Simulation summary

Compound & Symmetry & Case & Method & Result \\
\hline
CrCsP$_{2}$Se$_{7}$ & C2 & +1% uniaxial deformation along [100], cell otherwise fixed & GGA-PBE & net magnetization 0.27 μB/atom \\
ordered W$_{0.5}$Mo$_{0.5}$SSe & P3m1 & biaxially strained by +3% in the (0001) plane & GFN1-xTB (tight binding) & average volume per atom 19.2 A^3/atom \\
Co$_{2}$FePt & Pmm2 & under uniaxial strain of +1.6% in the [010] direction & GGA-PBEsol & net magnetization 1.56 μB/atom \\
W2NbMoGe2Si6 & Pm & - & GGA-PBEsol & average volume per atom 14.0 A^3/atom \\
Ba$_{2}$CoS$_{4}$Zn & P4/mmm & - & GGA-PBEsol & density of states N(E) averaged over approximately E$_{F}$ ± 0.2 eV 0.454 states/eV per atom; spin polarization near the Fermi level -69.94 % \\
LuIn2GaO6 & R3 & - & MACE-MPA-0 (machine-learned potential) & lowest zone-center optical phonon frequency (negative if imaginary) 115.5 cm⁻¹ \\
ordered ZnSe$_{0.5}$Te$_{0.5}$ & R3m & under uniaxial strain of +1% in the [0001] direction & Stillinger-Weber (force field) & average volume per atom 25.8 A^3/atom \\
BCdFeO$_{4}$ & Pnma & - & PBE+U & formation enthalpy -2.03 eV atom⁻¹ \\
O$_{9}$Pb$_{3}$SnTi$_{2}$ & P4/mmm & - & revPBE & calculated E$_{gap}$ 1.81 eV \\
GeS & - & two-dimensional crystal, strained -1.2% along both in-plane axes & DFT-LDA & calculated minimum direct energy gap 1.576 eV \\
In2PO5 & P-1 & -1.5% biaxial strain in the (001) plane & GGA-PBEsol & strain energy 4.106 meV per atom; mean in-plane stress σ$_{∥}$ (positive = tensile) -3.232 GPa \\
AlGaInP$_{3}$ & P3m1 & - & GW (G₀W₀@PBE) & calculated E$_{gap}$ 1.89 eV \\
CO$_{6}$SiSn & P2 & - & GGA-PBE & theoretical density 3.519 g/cc; nearest-neighbor distance averaged over all atoms 1.531 Å; lattice parameter a 4.800 Å; lattice constant b 5.512 Å; cell length c 5.073 Å; cell angle beta (conventional cell) 116.4 deg \\
ordered Ga$_{1.5}$Al$_{1.5}$N$_{2}$P & Cm & biaxially strained by -1.2% in the (001) plane & rev-vdW-DF2 & calculated E$_{gap}$ 0.00 eV \\
rutile SnO2 & P42/mnm & - & PET-OMat-S (machine-learned potential) & lowest zone-center optical phonon frequency (negative if imaginary) -60.23 cm⁻¹ \\
AlBN$_{2}$ & P3m1 & biaxially strained by -4.5% in the (0001) plane, cell otherwise fixed & HSE06@PBE & calculated minimum direct energy gap 5.838 eV \\